Relaxed structures from a DFT study of these cases:
- an N vacancy with added O near the interface of Si3N4 on Si(001)
- an N vacancy near the interface of Si3N4 on Si(001)

They can include metastable forms and reference structures, such as a clean host or a free molecule. Learned potentials proposed many of the starting structures, and made any amorphous part.

A periodic cell (H18N71OSi163, net moment 1 μB), relaxed in r2SCAN:
253
Lattice="11.5491 0 0 0 11.5491 0 0.5542 0.4135 28.1478" pbc="T T T"
N 6.851 3.527 0.025
Si 6.555 8.95 0.045
N 11.39 5.014 0.087
N 6.549 10.638 0.122
H 0.09 5.982 0.255
N 4.028 3.928 0.476
N 4.151 0.221 0.573
Si 9.709 0.455 0.798
Si 9.917 4.544 0.981
Si 9.714 8.466 0.971
Si 2.469 3.451 1.148
Si 5.636 3.794 1.216
Si 2.542 11.515 1.233
Si 2.812 7.718 1.329
Si 5.64 11.413 1.413
Si 5.208 7.829 1.547
Si 9.966 2.36 2.222
Si 2.122 5.657 2.346
Si 9.768 6.382 2.374
Si 5.885 5.803 2.509
Si 9.632 10.201 2.486
Si 5.991 1.913 2.579
Si 2.164 9.632 2.575
Si 2.263 1.796 2.707
Si 5.717 9.674 2.93
Si 8.036 2.154 3.728
Si 0.183 6.049 3.701
Si 0.2 2.139 3.793
Si 7.874 6.043 3.773
Si 0.101 9.877 3.768
Si 3.967 5.764 3.89
Si 7.826 9.842 3.955
Si 4.145 1.923 4.057
Si 3.841 9.728 4.221
Si 0.187 4.101 5.111
Si 7.934 4.072 5.119
Si 0.173 7.918 5.141
Si 0.17 0.215 5.198
Si 7.898 0.262 5.23
Si 7.857 7.879 5.244
Si 4.051 3.92 5.304
Si 3.955 7.693 5.321
Si 4.011 0.114 5.497
Si 9.835 4.05 6.518
Si 9.816 0.17 6.604
Si 2.068 4.023 6.566
Si 6.026 4.022 6.564
Si 2.027 7.837 6.614
Si 5.938 7.831 6.605
Si 9.818 7.849 6.552
Si 2.019 0.193 6.692
Si 6.019 0.177 6.69
Si 9.825 2.142 7.919
Si 9.825 5.94 7.937
Si 2.048 2.145 7.989
Si 5.989 2.139 7.986
Si 2.064 5.923 7.962
Si 5.979 5.922 7.964
Si 5.984 9.748 7.984
Si 2.076 9.757 7.977
Si 9.82 9.756 7.951
Si 4.019 2.145 9.298
Si 7.926 2.14 9.319
Si 4.019 5.947 9.288
Si 7.904 5.936 9.314
Si 11.723 5.922 9.341
Si 7.907 9.727 9.343
Si 4.027 9.764 9.31
Si 11.699 2.142 9.355
Si 11.728 9.734 9.356
Si 4.028 0.175 10.598
Si 7.924 0.172 10.603
Si 11.732 0.164 10.631
Si 4.013 4.061 10.684
Si 7.905 4.055 10.719
Si 11.732 4.053 10.749
Si 4.029 7.835 10.703
Si 7.896 7.805 10.742
Si 11.742 7.806 10.752
Si 5.977 0.194 11.902
Si 2.116 0.195 11.966
Si 5.936 4.071 12.037
Si 9.825 11.671 11.985
Si 2.128 4.071 12.104
Si 9.82 4.063 12.105
Si 2.134 7.817 12.128
Si 5.94 7.813 12.094
Si 9.818 7.771 12.12
Si 5.924 2.094 13.277
Si 9.848 2.059 13.296
Si 2.094 9.842 13.336
Si 6.004 9.852 13.271
Si 2.157 2.095 13.363
Si 9.815 9.749 13.361
Si 2.16 5.919 13.613
Si 5.914 5.901 13.553
Si 9.833 5.906 13.613
Si 7.874 2.011 14.521
Si 4.077 9.989 14.566
Si 11.762 2.047 14.652
Si 4.077 2.135 14.741
Si 7.882 9.729 14.683
Si 11.727 9.772 14.719
Si 7.835 5.839 14.928
Si 11.793 5.908 15.021
Si 4.063 5.907 15.103
Si 7.869 11.716 15.921
Si 4.161 8.2 15.984
Si 11.662 11.712 16.034
Si 4.04 0.246 16.115
Si 7.893 3.729 16.068
Si 11.771 3.802 16.208
Si 7.8 7.86 16.159
Si 11.864 7.977 16.256
Si 4.096 3.744 16.482
H 9.635 9.791 17.139
Si 9.697 0.672 17.289
Si 9.791 3.139 17.303
Si 9.765 8.304 17.327
Si 2.394 8.665 17.4
Si 2.022 11.736 17.396
Si 6.051 11.705 17.387
Si 5.946 8.539 17.483
Si 6.202 3.21 17.643
Si 2.011 3.192 17.67
N 6.102 10.145 18.184
N 2.132 10.217 18.28
N 6.288 1.549 18.462
N 1.712 1.601 18.462
N 2.824 7.422 18.549
H 11.633 7.163 18.813
N 5.715 7.436 18.805
N 9.671 3.953 18.877
O 1.897 4.295 18.884
N 6.64 4.331 18.944
H 6.434 6.719 18.867
H 6.825 10.114 18.914
Si 4.237 6.867 19.446
Si 9.946 11.191 19.423
N 4.148 5.157 19.486
Si 1.379 7.308 19.494
N 11.132 9.915 19.473
Si 9.814 8.742 19.636
Si 8.167 4.054 19.689
Si 11.159 4.439 19.726
Si 1.249 10.145 19.81
Si 0.81 1.446 20.011
N 8.758 10.121 20.149
N 10.702 0.947 20.188
Si 6.404 1.683 20.225
Si 5.428 4.316 20.232
H 10.073 1.736 20.291
Si 2.617 4.844 20.259
N 0.507 3.085 20.527
N 1.61 8.689 20.542
N 7.794 2.618 20.649
N 5.101 2.717 20.705
N 1.758 6.244 20.727
N 1.587 11.563 20.799
H 3.99 10.233 20.879
N 9.261 7.785 20.997
H 6.141 8.7 21.006
N 8.358 5.054 21.09
N 4.147 7.182 21.221
N 10.885 5.126 21.333
N 5.977 0.564 21.51
Si 2.544 7.669 21.523
Si 8.338 9.243 21.612
N 5.813 5.103 21.733
H 6.561 5.781 21.689
Si 9.532 6.178 21.709
N 6.613 9.234 21.734
N 3.146 4.373 21.836
N 3.975 10.399 21.887
Si 11.254 3.529 21.991
Si 8.304 3.591 22
Si 4.886 1.806 22.162
Si 4.313 5.717 22.246
Si 2.646 11.484 22.223
Si 5.685 10.578 22.295
N 3.173 1.583 22.365
N 9.803 2.781 22.354
H 11.573 8.761 22.494
Si 2.518 3.114 22.841
H 11.02 11.563 22.798
N 11.282 7.97 23.057
N 2.381 8.058 23.103
N 0.824 3.036 23.161
N 8.95 9.551 23.244
N 9.241 6.444 23.436
N 8.014 3.804 23.712
N 5.439 2.044 23.82
Si 9.795 8.094 23.842
N 2.087 10.834 23.793
N 10.886 11.52 23.808
N 8.223 0.948 23.854
Si 9.128 2.409 23.88
N 4.21 5.957 23.945
Si 1.079 7.426 23.94
N 6.043 10.829 24.004
N 1.347 5.785 24.088
H 4.427 7.914 24.242
Si 9.223 11.085 24.183
Si 2.658 9.24 24.293
Si 6.588 0.889 24.444
N 3.065 3.531 24.39
H 0.587 5.263 24.514
Si 8.384 5.32 24.493
N 4.292 8.824 24.674
Si 11.997 2.745 24.803
Si 2.814 5.21 24.759
Si 0.795 11.536 24.767
N 7.032 6.284 24.912
Si 5.485 5.638 25.043
N 10.294 2.506 25.052
Si 4.459 2.797 25.076
N 1.397 8.434 25.323
Si 5.547 9.768 25.281
N 1.297 1.484 25.511
N 10.09 8.399 25.562
N 5.225 4.136 25.808
N 11.956 4.077 25.881
N 8.805 10.839 25.86
N 9.121 4.874 26.017
N 11.884 10.716 26.144
N 6.574 1.009 26.189
Si 10.318 3.71 26.238
N 3.921 1.722 26.312
N 6.979 8.835 26.286
Si 11.659 9.039 26.262
Si 8.813 9.227 26.361
N 2.803 5.345 26.498
Si 6.765 7.071 26.462
N 4.744 10.573 26.523
N 5.186 6.519 26.595
Si 2.3 1.711 26.93
Si 5.034 0.628 26.999
H 4.025 10.035 26.989
Si 7.998 11.94 27.033
Si 4.429 5.063 27.087
Si 1.409 4.566 27.155
H 10.286 3.245 27.622
Si 8.584 5.072 27.683
N 7.799 6.577 27.697
Si 11.993 11.075 27.823
N 9.03 1.33 27.903
N 2.052 3.173 27.933
H 2.984 8.316 28.046
N 11.6 9.247 28.028
N 2.033 11.879 27.989
H 7.742 2.971 28.117
H 8.39 7.305 28.086
N 8.837 9.003 28.07

A periodic cell (H18N71OSi163, charge +1), relaxed in r2SCAN:
253
Lattice="11.5491 0 0 0 11.5491 0 0.5542 0.4135 28.1478" pbc="T T T"
N 6.825 3.534 0.005
N 11.368 5.045 0.055
Si 6.564 8.963 0.069
N 6.552 10.652 0.117
H 0.061 6.013 0.23
N 4.013 3.951 0.438
N 4.153 0.252 0.563
Si 9.703 0.475 0.796
Si 9.908 4.558 0.969
Si 9.717 8.474 0.978
Si 2.454 3.487 1.132
Si 5.614 3.807 1.2
Si 2.545 11.542 1.234
Si 2.81 7.738 1.322
Si 5.64 11.432 1.409
Si 5.205 7.836 1.549
Si 9.964 2.375 2.218
Si 2.118 5.677 2.34
Si 9.765 6.386 2.372
Si 5.879 5.807 2.506
Si 9.628 10.214 2.483
Si 5.985 1.93 2.572
Si 2.166 9.651 2.57
Si 2.263 1.825 2.694
Si 5.715 9.688 2.924
Si 8.032 2.161 3.722
Si 0.181 6.051 3.7
Si 0.2 2.145 3.787
Si 7.87 6.043 3.769
Si 0.102 9.883 3.764
Si 3.963 5.767 3.887
Si 7.824 9.846 3.952
Si 4.141 1.927 4.051
Si 3.841 9.73 4.219
Si 0.189 4.102 5.111
Si 7.934 4.072 5.118
Si 0.175 7.92 5.138
Si 0.173 0.218 5.193
Si 7.898 0.265 5.225
Si 7.857 7.879 5.239
Si 4.05 3.919 5.3
Si 3.957 7.695 5.32
Si 4.011 0.116 5.492
Si 9.836 4.043 6.516
Si 9.819 7.842 6.546
Si 9.818 0.165 6.597
Si 2.07 4.016 6.566
Si 6.025 4.013 6.559
Si 2.029 7.833 6.615
Si 5.941 7.825 6.606
Si 2.021 0.188 6.691
Si 6.02 0.171 6.686
Si 9.828 2.132 7.916
Si 9.827 5.93 7.932
Si 9.825 9.747 7.943
Si 2.052 2.136 7.99
Si 5.991 2.128 7.983
Si 2.068 5.915 7.962
Si 5.98 5.908 7.958
Si 5.993 9.742 7.986
Si 2.083 9.751 7.979
Si 4.024 2.128 9.298
Si 7.929 2.12 9.317
Si 4.025 5.93 9.289
Si 7.903 5.911 9.306
Si 11.725 5.907 9.337
Si 7.92 9.71 9.344
Si 4.036 9.752 9.313
Si 11.701 2.127 9.355
Si 11.73 9.721 9.353
Si 4.041 0.162 10.606
Si 7.944 11.703 10.608
Si 11.737 11.697 10.631
Si 4.023 4.04 10.684
Si 7.913 4.031 10.718
Si 11.736 4.037 10.748
Si 4.037 7.818 10.703
Si 7.893 7.774 10.731
Si 11.741 7.79 10.745
Si 5.999 11.717 11.905
Si 5.948 4.042 12.038
Si 2.12 11.716 11.965
Si 9.842 11.66 12.002
Si 2.135 4.043 12.099
Si 9.826 4.035 12.108
Si 9.809 7.726 12.105
Si 2.136 7.791 12.116
Si 5.947 7.792 12.1
Si 5.974 2.063 13.28
Si 9.889 2.05 13.332
Si 9.779 9.703 13.33
Si 2.085 9.807 13.33
Si 5.997 9.831 13.285
Si 2.175 2.066 13.359
Si 2.174 5.892 13.6
Si 5.93 5.87 13.552
Si 9.843 5.87 13.62
Si 7.917 2.016 14.557
Si 4.061 9.947 14.577
Si 11.815 2.017 14.701
Si 4.111 2.064 14.707
Si 7.875 9.735 14.699
Si 11.684 9.682 14.664
Si 7.846 5.83 14.937
Si 11.821 5.842 15.019
Si 4.073 5.863 15.089
Si 4.148 8.15 15.993
Si 11.578 11.608 15.961
Si 7.864 11.725 15.959
Si 7.969 3.742 16.111
Si 3.985 11.753 16.128
Si 7.776 7.859 16.162
Si 11.838 7.901 16.231
Si 0.34 3.772 16.298
Si 4.13 3.668 16.425
H 9.662 9.759 17.157
Si 9.704 0.679 17.333
Si 9.75 8.264 17.316
Si 1.887 11.544 17.329
Si 9.898 3.205 17.368
Si 2.343 8.561 17.382
Si 6.01 11.721 17.386
Si 5.928 8.554 17.494
Si 6.241 3.238 17.642
Si 2.122 2.855 17.706
N 6.075 10.165 18.199
N 2.06 10.085 18.273
N 1.418 1.33 18.359
N 6.256 1.574 18.464
N 2.823 7.415 18.59
N 9.872 4.169 18.911
N 6.725 4.37 18.949
H 6.436 6.774 18.915
N 5.72 7.497 18.869
H 6.844 10.133 18.882
H 11.619 7.499 18.972
O 2.682 3.198 19.202
N 4.19 5.194 19.431
Si 4.222 6.892 19.42
Si 1.399 7.179 19.526
N 11.085 9.864 19.526
Si 9.902 11.143 19.458
N 1.276 5.463 19.582
Si 9.79 8.677 19.625
Si 8.289 4.108 19.675
Si 1.194 10.034 19.804
Si 11.365 4.525 19.872
Si 0.699 1.357 19.979
Si 2.703 4.561 20.025
N 8.703 10.054 20.129
Si 6.424 1.718 20.202
Si 5.505 4.404 20.232
N 10.621 0.856 20.323
H 9.987 1.637 20.463
N 0.462 3.018 20.5
N 7.874 2.604 20.582
N 1.64 8.585 20.604
H 4.028 10.482 20.733
N 5.212 2.809 20.784
N 1.547 11.488 20.789
H 6.221 8.797 20.855
N 9.269 7.749 21.02
N 8.377 5.044 21.125
N 3.923 7.194 21.144
N 10.935 5.129 21.445
N 5.874 0.525 21.451
Si 3.003 8.521 21.622
Si 8.354 9.206 21.62
N 2.999 4.473 21.735
N 5.723 5.262 21.71
N 6.606 9.191 21.718
N 3.875 10.218 21.718
H 6.456 5.955 21.773
Si 9.551 6.16 21.761
Si 11.231 3.467 21.996
Si 8.315 3.565 21.988
Si 4.89 1.825 22.153
Si 4.155 5.779 22.189
Si 2.556 11.521 22.214
N 3.169 1.593 22.276
Si 5.73 10.549 22.282
N 9.788 2.738 22.366
H 11.542 8.768 22.4
Si 2.489 3.145 22.762
H 11.005 11.605 22.798
N 11.314 8.024 23.047
N 0.819 2.998 23.143
N 2.462 8.27 23.138
N 8.949 9.543 23.245
N 9.269 6.45 23.47
N 8.003 3.803 23.696
N 8.21 0.944 23.843
N 5.421 2.027 23.807
N 2.122 10.911 23.825
N 10.886 11.53 23.809
Si 9.111 2.41 23.898
N 4.159 6.012 23.899
Si 1.156 7.522 23.865
Si 9.829 8.101 23.853
N 1.388 5.867 23.987
N 6.033 10.821 23.976
Si 9.223 11.085 24.182
N 3.075 3.559 24.297
H 0.559 5.361 24.268
H 4.384 7.923 24.346
Si 6.58 0.892 24.44
Si 2.671 9.329 24.446
Si 8.368 5.326 24.492
Si 2.792 5.229 24.723
N 4.309 8.858 24.738
Si 11.991 2.776 24.797
Si 0.783 11.584 24.784
N 7.013 6.302 24.871
Si 4.439 2.819 25.042
Si 5.453 5.675 24.984
N 10.29 2.526 25.052
N 1.407 8.454 25.338
Si 5.585 9.782 25.318
N 1.284 1.527 25.526
N 10.104 8.418 25.566
N 5.204 4.168 25.748
N 11.953 4.143 25.822
N 8.8 10.847 25.854
N 9.095 4.877 26.011
N 11.898 10.734 26.147
N 6.572 1.023 26.175
Si 10.324 3.749 26.224
N 3.908 1.768 26.3
N 6.979 8.85 26.272
Si 11.659 9.056 26.275
Si 6.749 7.081 26.432
Si 8.815 9.236 26.364
N 2.791 5.355 26.454
N 5.164 6.544 26.545
N 4.742 10.624 26.507
Si 2.29 1.747 26.94
Si 7.998 0.405 27.031
Si 5.025 0.676 26.995
Si 4.42 5.083 27.048
H 4.081 10.062 27.029
Si 1.39 4.601 27.124
H 10.342 3.276 27.607
Si 8.561 5.08 27.679
N 7.777 6.586 27.668
Si 11.994 11.1 27.832
N 9.034 1.353 27.884
N 2.026 3.212 27.918
H 2.991 8.336 28.036
N 11.6 9.268 28.031
N 2.034 11.908 27.988
H 7.728 2.982 28.11
H 8.362 7.314 28.068
N 8.839 9.006 28.068

A periodic cell (H18N71OSi163, charge +1), relaxed in r2SCAN:
253
Lattice="11.5491 0 0 0 11.5491 0 0.5542 0.4135 28.1478" pbc="T T T"
N 6.866 3.535 0.019
N 11.409 5.044 0.081
Si 6.6 8.953 0.06
N 6.583 10.643 0.118
H 0.128 5.998 0.293
N 4.045 3.949 0.445
N 4.181 0.241 0.563
Si 9.734 0.461 0.814
Si 9.931 4.558 0.963
Si 9.742 8.47 0.978
Si 2.485 3.482 1.133
Si 5.644 3.806 1.205
Si 2.569 11.538 1.23
Si 2.816 7.735 1.315
Si 5.663 11.421 1.411
Si 5.217 7.834 1.534
Si 9.97 2.377 2.219
Si 2.122 5.673 2.333
Si 9.764 6.385 2.367
Si 5.881 5.809 2.505
Si 9.632 10.205 2.488
Si 5.992 1.926 2.575
Si 2.164 9.649 2.562
Si 2.267 1.822 2.692
Si 5.713 9.678 2.922
Si 8.031 2.167 3.723
Si 0.175 6.051 3.694
Si 0.199 2.149 3.786
Si 7.865 6.05 3.767
Si 0.099 9.883 3.765
Si 3.956 5.772 3.879
Si 4.138 1.933 4.05
Si 7.817 9.847 3.95
Si 3.832 9.733 4.212
Si 0.164 4.106 5.11
Si 7.909 4.079 5.116
Si 0.147 7.921 5.136
Si 0.148 0.223 5.191
Si 7.873 0.271 5.22
Si 7.832 7.883 5.238
Si 4.024 3.928 5.297
Si 3.925 7.697 5.311
Si 3.982 0.121 5.484
Si 9.803 4.053 6.516
Si 9.785 7.852 6.549
Si 9.785 0.174 6.594
Si 2.039 4.027 6.564
Si 5.994 4.028 6.557
Si 1.995 7.837 6.61
Si 5.903 7.829 6.592
Si 1.99 0.197 6.686
Si 5.986 0.181 6.677
Si 9.772 2.141 7.914
Si 9.776 5.941 7.935
Si 9.767 9.761 7.944
Si 2.002 2.146 7.986
Si 5.937 2.141 7.973
Si 2.019 5.925 7.964
Si 5.931 5.925 7.958
Si 5.931 9.747 7.961
Si 2.028 9.759 7.969
Si 3.968 2.147 9.293
Si 7.863 2.134 9.313
Si 11.643 2.137 9.347
Si 3.971 5.948 9.291
Si 7.847 5.934 9.311
Si 11.668 5.92 9.339
Si 7.837 9.724 9.326
Si 11.672 9.734 9.345
Si 3.978 9.763 9.296
Si 3.962 0.171 10.585
Si 7.82 0.161 10.594
Si 11.655 0.16 10.623
Si 7.827 4.048 10.712
Si 11.659 4.044 10.743
Si 3.953 4.058 10.685
Si 3.966 7.842 10.698
Si 7.82 7.808 10.731
Si 11.671 7.808 10.742
Si 2.047 0.186 11.944
Si 5.88 0.195 11.926
Si 9.723 11.644 11.952
Si 9.735 4.044 12.094
Si 2.055 4.063 12.093
Si 5.866 4.063 12.053
Si 2.06 7.824 12.113
Si 5.87 7.817 12.097
Si 9.736 7.775 12.104
Si 9.714 2.019 13.258
Si 2.081 2.078 13.341
Si 5.814 2.095 13.318
Si 2.008 9.846 13.326
Si 5.909 9.847 13.293
Si 9.714 9.745 13.36
Si 2.075 5.923 13.586
Si 5.823 5.904 13.556
Si 9.722 5.904 13.58
Si 7.775 1.981 14.551
Si 11.648 1.968 14.555
Si 3.971 9.96 14.585
Si 7.788 9.742 14.705
Si 11.633 9.803 14.703
Si 3.949 2.153 14.792
Si 7.742 5.848 14.93
Si 11.682 5.929 14.953
Si 3.957 5.905 15.094
Si 11.588 3.766 15.998
Si 3.999 8.166 16.008
Si 7.816 11.707 15.995
Si 7.755 3.731 16.062
Si 11.587 11.722 16.059
Si 3.975 11.769 16.111
Si 7.67 7.869 16.173
Si 11.718 7.994 16.206
Si 3.898 3.803 16.541
H 9.562 9.902 17.075
Si 9.695 3.209 17.258
Si 9.622 8.423 17.308
Si 9.654 0.716 17.374
Si 2.219 8.548 17.444
Si 1.984 11.704 17.387
Si 5.962 11.656 17.416
Si 5.784 8.471 17.491
Si 1.678 3.244 17.591
Si 6.058 3.209 17.641
H 11.431 7.016 18.213
N 5.987 10.079 18.231
N 2.094 10.155 18.282
N 1.715 1.634 18.421
N 6.174 1.537 18.469
N 2.602 7.287 18.593
O 0.986 4.416 18.716
N 5.499 7.252 18.718
N 9.653 4.223 18.763
H 6.246 6.566 18.788
H 6.787 10.045 18.876
N 6.508 4.337 18.952
N 11.388 6.75 19.199
N 3.802 4.931 19.45
Si 11.064 5.04 19.425
Si 4.016 6.676 19.355
N 11.159 9.898 19.53
Si 10.04 11.237 19.52
Si 8.111 4.141 19.628
Si 9.858 8.712 19.623
Si 1.268 10.046 19.82
Si 1.462 6.989 19.885
Si 1.037 1.465 20.046
N 10.894 1.049 20.177
Si 6.385 1.687 20.208
H 10.264 1.846 20.153
Si 5.24 4.277 20.207
N 8.832 10.176 20.229
Si 2.234 4.672 20.36
N 7.815 2.64 20.556
N 1.676 8.607 20.648
N 5.097 2.691 20.773
N 1.188 3.051 20.752
H 4.088 10.447 20.77
N 1.683 11.487 20.787
H 6.264 8.736 20.911
N 9.286 7.793 21.004
N 8.387 5.081 21.062
N 3.916 7.136 21.102
N 11.011 5.117 21.18
N 5.915 0.499 21.483
N 5.66 5.192 21.6
H 6.456 5.813 21.551
Si 3.063 8.494 21.637
Si 8.421 9.245 21.634
Si 9.586 6.186 21.683
N 6.673 9.18 21.733
N 3.944 10.175 21.754
Si 11.411 3.524 21.873
Si 8.394 3.585 21.913
N 3.005 4.515 21.903
Si 4.903 1.773 22.207
N 9.914 2.821 22.247
Si 4.182 5.775 22.218
Si 5.788 10.524 22.304
Si 2.626 11.478 22.26
N 3.206 1.535 22.404
H 11.625 8.793 22.448
Si 2.48 3.112 22.791
H 11.079 11.579 22.795
N 11.38 8.008 23.038
N 0.816 3.088 23.209
N 2.535 8.214 23.16
N 9.01 9.533 23.265
N 9.35 6.419 23.416
N 8.088 3.791 23.618
N 8.285 0.945 23.794
N 5.491 2.034 23.823
Si 9.214 2.408 23.794
Si 9.889 8.084 23.842
N 2.157 10.858 23.845
N 10.944 11.528 23.803
N 4.224 6.003 23.922
Si 1.208 7.494 23.885
N 1.411 5.846 24.041
N 6.1 10.818 23.99
Si 9.28 11.084 24.178
N 3.106 3.527 24.336
Si 6.657 0.899 24.435
Si 8.424 5.305 24.446
H 0.604 5.355 24.412
H 4.451 7.904 24.369
Si 2.724 9.29 24.464
Si 2.844 5.204 24.728
N 4.371 8.845 24.745
Si 12.01 2.782 24.824
N 7.072 6.286 24.846
Si 0.83 11.571 24.795
N 10.312 2.514 25.025
Si 5.513 5.654 24.995
Si 4.482 2.806 25.054
Si 5.642 9.777 25.322
N 1.453 8.437 25.353
N 1.317 1.52 25.526
N 10.15 8.4 25.562
N 5.251 4.154 25.763
N 8.846 10.847 25.846
N 11.954 4.124 25.877
N 9.11 4.858 25.984
N 6.628 1.016 26.172
Si 10.318 3.716 26.22
N 11.927 10.722 26.152
N 3.953 1.747 26.304
N 7.029 8.842 26.262
Si 11.701 9.041 26.283
Si 6.809 7.072 26.415
Si 8.86 9.232 26.351
N 2.829 5.349 26.465
N 5.229 6.528 26.548
N 4.796 10.612 26.513
Si 2.331 1.741 26.936
Si 5.075 0.665 26.995
H 4.136 10.05 27.035
Si 8.041 11.943 27.035
Si 1.424 4.598 27.142
Si 4.459 5.077 27.053
H 10.281 3.23 27.595
Si 8.598 5.072 27.66
N 7.831 6.585 27.657
Si 12.026 11.092 27.837
N 9.071 1.332 27.899
N 2.067 3.202 27.92
H 2.999 8.33 28.028
N 11.634 9.259 28.04
N 2.065 11.902 27.982
H 7.76 2.98 28.121
H 8.425 7.309 28.051
N 8.876 9.007 28.057
